Calculated properties

According to PET-OMAD-S+D3(BJ) (machine-learned potential), CdMg3Se2Te2 in Cmm2, orthorhombic has a formation energy of -0.80 eV per atom.